Compound, Case, Theory, Remark, Result
uncovered (110) surface of GeO2 with the rutile structure, "ordered monolayer of the sulfonic acid C8H18O3S (R-SO3H → RSO3* + H*, R = octyl, H* on a surface anion), 4.2 molecules per nm², 3 per cell", r²SCAN+rVV10 on rev-vdW-DF2 geometries, not checked against measurements; sensitive to the slab's thickness; not every molecule is bonded to the surface, reaction energy per molecule relative to the uncoated surface and gas-phase molecules (negative = favorable) -2.71 eV
clean Ni(111), "ordered monolayer of the thiol C12H10S (R-SH → RS* + ½ H2, R = biphenyl-4-yl), 3.21 molecules per nm², 1 per cell", optB88-vdW on rev-vdW-DF2 geometries, not checked against measurements, reaction energy per molecule relative to the uncoated surface and gas-phase molecules (negative = favorable) -2.59 eV
pristine RuAl(110), "ordered monolayer of the carboxylic acid C13H23F3O2 (R-COOH → RCOO* + ½ H2, R = 12,12,12-trifluorododecyl), 3.99 molecules per nm², 1 per cell", optB88-vdW on rev-vdW-DF2 geometries, not checked against measurements; r2SCAN+rVV10's magnetism here may be an artefact, reaction energy per molecule relative to the uncoated surface and gas-phase molecules (negative = favorable) -2.78 eV
clean Co(0001), "ordered monolayer of the carboxylic acid C13H23F3O2 (R-COOH → RCOO* + ½ H2, R = 12,12,12-trifluorododecyl), 3.81 molecules per nm², 1 per cell", rev-vdW-DF2, not checked against measurements, reaction energy per molecule relative to the uncoated surface and gas-phase molecules (negative = favorable) -1.93 eV; energy change per unit area on reaction of the gas with the uncoated surface (negative if energy is released) -7.4 eV/nm²; work function of the unfunctionalized surface 5.22 eV
bare monoclinic ZrO2(001) substrate, "ordered monolayer of the phosphonic acid C6H7O3P (R-PO(OH)2 → RPO3H* + H*, R = phenyl, H* on a surface anion), 3.73 molecules per nm², 1 per cell", rev-vdW-DF2, not checked against measurements; the surface may rebuild to a lower form; includes a rearrangement of the surface, reaction energy per molecule relative to the uncoated surface and gas-phase molecules (negative = favorable) -3.48 eV; energy change per unit area on reaction of the gas with the uncoated surface (negative if energy is released) -13.0 eV/nm²
clean Ta(110), "ordered monolayer of the thiol C18H38S (R-SH → RS* + ½ H2, R = octadecyl), 5.21 molecules per nm², 2 per cell", rev-vdW-DF2, not checked against measurements, reaction energy per molecule relative to the uncoated surface and gas-phase molecules (negative = favorable) -4.04 eV; energy change per unit area on reaction of the gas with the uncoated surface (negative if energy is released) -21.1 eV/nm²; work function of the unfunctionalized surface 5.02 eV
uncoated wurtzite-phase ZnO (10-10), "ordered monolayer of the sulfonic acid C8H18O3S (R-SO3H → RSO3* + H*, R = octyl, H* on a surface anion), 2.98 molecules per nm², 1 per cell", r²SCAN+rVV10 on rev-vdW-DF2 geometries, not checked against measurements, reaction energy per molecule relative to the uncoated surface and gas-phase molecules (negative = favorable) -3.60 eV
clean Cu(110), "ordered monolayer of the amine C18H39N (R-NH2 → RNH2*, R = octadecyl), 5.58 molecules per nm², 1 per cell", rev-vdW-DF2, not checked against measurements; a thicker slab binds a little more weakly, reaction energy per molecule relative to the uncoated surface and gas-phase molecules (negative = favorable) -2.12 eV; energy change per unit area on reaction of the gas with the uncoated surface (negative if energy is released) -11.8 eV/nm²
clean Rh(111), "ordered monolayer of the carboxylic acid C13H10O2 (R-COOH → RCOO* + ½ H2, R = biphenyl-4-yl), 4.6 molecules per nm², 2 per cell", BEEF-vdW on rev-vdW-DF2 geometries, not checked against measurements, reaction energy per molecule relative to the uncoated surface and gas-phase molecules (negative = favorable) -0.97 eV; work function of the unfunctionalized surface 5.36 eV
bare Al(111), "ordered monolayer of the carboxylic acid C13H23F3O2 (R-COOH → RCOO* + ½ H2, R = 12,12,12-trifluorododecyl), 4.15 molecules per nm², 2 per cell", BEEF-vdW on rev-vdW-DF2 geometries, not checked against measurements; a thicker slab binds a little more weakly, reaction energy per molecule relative to the uncoated surface and gas-phase molecules (negative = favorable) -2.50 eV
bare Ag(111), "ordered monolayer of the phosphonic acid C11H25O4P (R-PO(OH)2 → RPO3H* + ½ H2, R = 11-hydroxyundecyl), 3.97 molecules per nm², 2 per cell", r²SCAN+rVV10 on rev-vdW-DF2 geometries, not checked against measurements, reaction energy per molecule relative to the uncoated surface and gas-phase molecules (negative = favorable) -2.34 eV; work function of the unfunctionalized surface 4.55 eV
pristine RuO2(110), "ordered monolayer of the amine C6H7N (R-NH2 → RNH2*, R = phenyl), 2.55 molecules per nm², 1 per cell", optB88-vdW on rev-vdW-DF2 geometries, "not checked against measurements; r2SCAN+rVV10's magnetism here may be an artefact; without spin, though the layer may be magnetic", reaction energy per molecule relative to the uncoated surface and gas-phase molecules (negative = favorable) -2.49 eV
clean Nb(110), "ordered monolayer of the carboxylic acid C11H5F17O2 (R-COOH → RCOO* + ½ H2, R = 1H,1H,2H,2H-perfluorodecyl), 3.26 molecules per nm², 1 per cell", r²SCAN+rVV10 on rev-vdW-DF2 geometries, "not checked against measurements; a carboxylate has bent over, and binds through its carbon too", reaction energy per molecule relative to the uncoated surface and gas-phase molecules (negative = favorable) -4.45 eV
adsorbate-free β-phase Ga2O3(010), "ordered monolayer of the amine C8H19N (R-NH2 → RNH2*, R = octyl), 1.46 molecules per nm², 1 per cell", BEEF-vdW on rev-vdW-DF2 geometries, "not checked against measurements; the uncoated surface has a lower, rebuilt form", reaction energy per molecule relative to the uncoated surface and gas-phase molecules (negative = favorable) -2.19 eV
bare rutile SnO2(110), "ordered monolayer of the carboxylic acid C8H8O2 (R-COOH → RCOO* + H*, R = benzyl, H* on a surface anion), 3.11 molecules per nm², 2 per cell", rev-vdW-DF2, not checked against measurements; sensitive to the slab's thickness, reaction energy per molecule relative to the uncoated surface and gas-phase molecules (negative = favorable) -2.75 eV; energy change per unit area on reaction of the gas with the uncoated surface (negative if energy is released) -8.5 eV/nm²
"pristine tetragonal W2N (001), isostructural with β-Mo2N", "ordered monolayer of the thiol C18H38S (R-SH → RS* + ½ H2, R = octadecyl), 3.64 molecules per nm², 2 per cell", r²SCAN+rVV10 on rev-vdW-DF2 geometries, "not checked against measurements; the uncoated surface has a lower, rebuilt form", reaction energy per molecule relative to the uncoated surface and gas-phase molecules (negative = favorable) -3.94 eV
"bare tetragonal SrTiO3(001), TiO2-ended", "ordered monolayer of the carboxylic acid C13H26O2 (R-COOH → RCOO* + H*, R = dodecyl, H* on a surface anion), 4.95 molecules per nm², 3 per cell", BEEF-vdW on rev-vdW-DF2 geometries, not checked against measurements, reaction energy per molecule relative to the uncoated surface and gas-phase molecules (negative = favorable) -2.15 eV
clean Mo(110), "ordered monolayer of the thiol C7H8S (R-SH → RS* + ½ H2, R = benzyl), 4.09 molecules per nm², 2 per cell", r²SCAN+rVV10 on rev-vdW-DF2 geometries, not checked against measurements, reaction energy per molecule relative to the uncoated surface and gas-phase molecules (negative = favorable) -3.12 eV; work function of the unfunctionalized surface 4.77 eV
bare ZrN(100), "ordered monolayer of the phosphonic acid C18H39O3P (R-PO(OH)2 → RPO3H* + ½ H2, R = octadecyl), 3.82 molecules per nm², 2 per cell", rev-vdW-DF2, not checked against measurements, reaction energy per molecule relative to the uncoated surface and gas-phase molecules (negative = favorable) -5.32 eV; energy change per unit area on reaction of the gas with the uncoated surface (negative if energy is released) -20.3 eV/nm²; work function of the unfunctionalized surface 2.72 eV
bare GaN(10-10), "ordered monolayer of the carboxylic acid C8H8O2 (R-COOH → RCOO* + H*, R = benzyl, H* on a surface anion), 3.04 molecules per nm², 1 per cell", optB88-vdW on rev-vdW-DF2 geometries, not checked against measurements, reaction energy per molecule relative to the uncoated surface and gas-phase molecules (negative = favorable) -4.14 eV
uncovered (110) surface of TiO2 with the rutile structure, "ordered monolayer of the thiol C2H6S (R-SH → RS* + H*, R = ethyl, H* on a surface anion), 5.23 molecules per nm², 2 per cell", BEEF-vdW on rev-vdW-DF2 geometries, "not checked against measurements; sensitive to the slab's thickness; not every molecule is bonded to the surface; protons moved, so the layer isn't quite the equation's product", reaction energy per molecule relative to the uncoated surface and gas-phase molecules (negative = favorable) -0.46 eV
pristine NiAl(110), "ordered monolayer of the phosphonic acid C12H27O3P (R-PO(OH)2 → RPO3H* + ½ H2, R = dodecyl), 4.33 molecules per nm², 1 per cell", BEEF-vdW on rev-vdW-DF2 geometries, not checked against measurements, reaction energy per molecule relative to the uncoated surface and gas-phase molecules (negative = favorable) -2.88 eV; work function of the unfunctionalized surface 4.93 eV
adsorbate-free α-Al2O3(0001), "ordered monolayer of the thiol C18H38S (R-SH → RS* + H*, R = octadecyl, H* on a surface anion), 5.11 molecules per nm², 1 per cell", optB88-vdW on rev-vdW-DF2 geometries, not checked against measurements, reaction energy per molecule relative to the uncoated surface and gas-phase molecules (negative = favorable) -3.48 eV
bare β-Mo2N(001), "ordered monolayer of the thiol C18H38S (R-SH → RS* + ½ H2, R = octadecyl), 5.54 molecules per nm², 1 per cell", r²SCAN+rVV10 on rev-vdW-DF2 geometries, "not checked against measurements; r2SCAN+rVV10's magnetism here may be an artefact; the uncoated surface has a lower, rebuilt form", reaction energy per molecule relative to the uncoated surface and gas-phase molecules (negative = favorable) -3.54 eV
bare Ir(111), "ordered monolayer of the amine C18H39N (R-NH2 → RNH2*, R = octadecyl), 4.49 molecules per nm², 2 per cell", optB88-vdW on rev-vdW-DF2 geometries, not checked against measurements; a thicker slab probably binds a little more strongly, reaction energy per molecule relative to the uncoated surface and gas-phase molecules (negative = favorable) -3.12 eV
clean hexagonal La2O3(0001) slab, "ordered monolayer of C6H6O (R-OH → RO* + H*, R = phenyl, H* on a surface anion), 2.99 molecules per nm², 2 per cell", rev-vdW-DF2, not checked against measurements; includes a rearrangement of the surface, reaction energy per molecule relative to the uncoated surface and gas-phase molecules (negative = favorable) -1.67 eV; energy change per unit area on reaction of the gas with the uncoated surface (negative if energy is released) -5.0 eV/nm²